DFT results

Cr2Si(3 1 0) in I4/mcm / r2SCAN / work function 4.0 eV
AuCd-type MoPt(0 0 1) / r2SCAN / work function 5.2 eV
Al5Ge(1 5 1) in Cmmm / r2SCAN / work function 4.2 eV
Co2HfAl(2 1 0) in Fm-3m / r2SCAN / work function 4.0 eV